Computed values

MnFeIr2Co2In2 (P-4m2) by PET-OMat-S (machine-learned potential) -> lowest zone-centre optic mode frequency (negative when imaginary) 55.40 cm⁻¹
Bi2Si2O7 (Fd-3m, No. 227) by MACE-MPA-0 (machine-learned potential) -> lowest zone-centre optic mode frequency (negative when imaginary) -61.85 cm⁻¹